First-principles data

We ran r2SCAN+D3(BJ)-ATM on ordered Sc0.5Ga0.5N (space group P1) (remark: doubtful: it includes the strain energy of another functional's geometry) and found that its GaN–ScN mixing energy (F-43m endmembers as reference) is 69.46 meV atom⁻¹.